DFT results

Compound & Space group & Case & Method & Remark & Surface energy [J/m²] \\
\hline
Fe3Co3Pt2Ni2 & P4mm & (110) surface, 7.9 Å film & SevenNet-l3i5 (machine-learned potential) & - & 2.37 \\
SrPd$_{2}$Al(010) slab & Pmmn & 13.7 Å film & HSE06 hybrid DFT & doubtful: it includes the strain energy of another functional's geometry & 1.03 \\
ordered Hg$_{0.5}$Zn$_{0.5}$S(11$\bar{2}$0) slab & R3m & 5.9 Å film & SevenNet-0 (machine-learned potential) & - & 0.25 \\
ordered Mg$_{0.4}$Cd$_{0.2}$Zn$_{0.4}$Te(100) slab & I$\bar{4}$m2 & 8.9 Å film & r2SCAN meta-GGA & - & 0.32 \\
MnGa$_{3}$(100) slab & P4$_{2}$/mnm & 9.2 Å film & MACE-MPA-0 (machine-learned potential) & - & 1.25 \\
Pt$_{2}$Sn$_{5}$(10$\bar{1}$1) slab & R$\bar{3}$m & 7.8 Å film & r2SCAN meta-GGA & - & 0.52 \\
CuHfNS(11$\bar{2}$0) slab & R$\bar{3}$m & 3.6 Å film & r2SCAN+D3(BJ)-ATM & - & 1.33 \\
LuPO4 & I41/a & (001) surface, 5.5 Å film & WC & doubtful: it includes the strain energy of another functional's geometry & 0.91 \\
Sr$_{2}$CuFeO$_{3}$S(100) slab & P4/nmm & 7.7 Å film & HSE06 hybrid DFT & doubtful: it includes the strain energy of another functional's geometry & 0.82 \\
K2TlBr3 & Immm & (100) surface, 9.3 Å film & BLYP & doubtful: it includes the strain energy of another functional's geometry & 0.14 \\
PtAu$_{2}$(11$\bar{2}$0) slab & P$\bar{3}$m1 & 4.3 Å film & PET-OMAD-S (machine-learned potential) & - & 1.65 \\
Ba2CaTaO6 & C2/m & (010) surface, 8.9 Å film & SevenNet-l3i5 (machine-learned potential) & - & 0.91 \\
ScMnGe & P4/nmm & (001) surface, 20.2 Å film & optB86b-vdW & doubtful: it includes the strain energy of another functional's geometry & 1.15 \\
Y2PdAg & P4/mmm & (110) surface, 14.9 Å film & r2SCAN+rVV10 & - & 1.22 \\
Ti2Te3 & C2/m & (010) surface, 3.7 Å film & r2SCAN meta-GGA & - & 0.41 \\
Ni$_{3}$Fe(11$\bar{2}$0) slab & R$\bar{3}$m & 7.4 Å film & HSE12s & doubtful: it includes the strain energy of another functional's geometry & 1.07 \\
YScO$_{4}$(010) slab & Cm & 8.9 Å film & GGA-PBEsol & - & 1.31 \\
ordered Ga$_{0.6}$Al$_{0.4}$P(100) slab & Imm2 & 3.9 Å film & GGA-PBEsol & - & 0.76 \\
SnSi$_{3}$C(010) slab & Imm2 & 5.6 Å film & HSE06 hybrid DFT & doubtful: it includes the strain energy of another functional's geometry & 1.35 \\
orthorhombic KCNS(010) slab & - & 16.4 Å film & PET-OMat-S (machine-learned potential) & - & 0.14 \\
BeZn4Se3Te2 & Imm2 & (100) surface, 4.0 Å film & DFT-LDA & doubtful: it includes the strain energy of another functional's geometry & 0.40 \\
Sn$_{5}$Te$_{6}$(110) slab & C2/m & 6.2 Å film & HSEsol & doubtful: it includes the strain energy of another functional's geometry & 0.21 \\
TaRuCoZn(110) slab & F$\bar{4}$3m & 4.2 Å film & GGA-PBEsol & - & 2.50 \\
Ca2FeMoO6 & P21/c & (010) surface, 11.0 Å film & GGA-PBEsol & - & 1.10 \\